{"compound": "Ta3Nb3Fe7", "space_group": "R3m", "method": "DFT (PBE)", "remark": "doubtful: it includes the strain energy of another functional's geometry", "formation energy referenced to the R-3m phases of Ta6Fe7 and Nb6Fe7 [meV per atom]": 0.514}